Calculated properties

diamond cubic Si (space group Fd-3m), N on Si's site next to S on Si's site, charge 0, spin 1/2, about C3v symmetry / r2SCAN on HSE06 geometries (remark: the cell is far too small for this state; sensitive to the k-mesh) / spin population summed over all N atoms 0.02 electrons / spin population summed over all S atoms 0.03 electrons / spin population summed over all Si atoms 0.96 electrons
silylated SiO2 (α-cristobalite, (101) face) with 2.4 –OSi(CH₃)₃ and 2.4 residual OH per nm², C atom (in a molecule with no bond to the surface; bonded to 3 F and C) of intact adsorbed CF3COOH, adsorbate coverage of 0.61 per nm² / r2SCAN on r2SCAN+rVV10 geometries (remark: one of several forms of this termination; at best metastable, as a reacted form is lower) / Q_Bader of C (ground state) 1.90 e / final-state Bader charge of C, including the core-hole charge 0.95 e / ΔN_Bader of the adsorbate (core-hole state minus ground state, overestimates charge transfer) 0.07
the reaction Si2H6* → SiH3SiH2* + H* on Si-terminated tetragonal MoSi2(112) precovered with 4.8 Cl per nm², 1.24 nm² cell / RPBE//rev-vdW-DF2 (remark: the surface itself rearranges; the layer rearranges into a higher form than its reference, and a lower one may exist; any barrier to entering the layer is left out; only an estimate, as no saddle converged) / transition-state level on the energy profile, with the gas-phase reactant as zero 1.46 eV
amorphous ternary oxide containing indium and zinc in a mole ratio of 1 to 3, O atom (bonded to 2 In and 1 Zn; 3.20 Å from the defect) at an O vacancy (charge +2; the missing O was bonded to 4 Zn; nearest metals Zn at 1.9 Å, Zn at 2.1 Å, Zn at 2.4 Å, Zn at 2.9 Å and Zn at 2.9 Å) / r2SCAN (remark: such values missed their lab check; a learned potential made the glass) / C_Q (e²qQ/h) of ¹⁷O 5.11 MHz / ηQ 0.79
non-crystalline Ga2O3, O atom (bonded to 3 Ga; 2.54 Å from the defect) at an O vacancy holding one H (charge -1; as H on metal; the missing O was bonded to 3 Ga; nearest metals Ga at 1.5 Å, Ga at 1.8 Å, Ga at 2.2 Å, Ga at 3.3 Å and Ga at 3.4 Å) / LAK on r2SCAN geometries (remark: such values missed their lab check; a learned potential made the glass; metals trap two of the electrons) / C_Q (e²qQ/h) of ¹⁷O 6.00 MHz
CHC(C)O(ads) on RuAl(110) with Al/Ru termination / rev-vdW-DF2 / sum of net atomic Bader charges over the adsorbate -1.48 e / work function change upon adsorption at one adsorbate per 1.01 nm² 0.56 eV / highest harmonic vibrational frequency of the adsorbate 2935 cm-1
MgZnO2 (Pmc21) with F on 6.25% of the O sites (2.6×10²¹ cm⁻³), ordered alloy, periodic array of neutral dopants, site beside 2 Mg and 2 Zn, at the undoped r2SCAN lattice, site symmetry m, no spin-orbit coupling / r2SCAN (remark: not checked against measurements; another form is close in energy, and other methods may prefer it) / rms electron–impurity matrix element times supercell volume at momentum transfer 0.96 Å⁻¹, 1.88 eV from the band edge 23 eV Å³
hydroxyl-covered wurtzite-type ZnO(0001) with 5.6 bridged OH groups per nm², band of the symmetric Mo-O stretch of O bonded to Mo and Zn (one mode per cell) at the reacting site after the step O-H* + MoO2Cl2 → O-MoO2Cl* + HCl, 1.1 nm² supercell / rev-vdW-DF2 (remark: not checked against measurements; the slab has an unscreened polarization field; the product may have lower forms) / absolute IR intensity A per cell (E-field perpendicular to the surface) 44 km/mol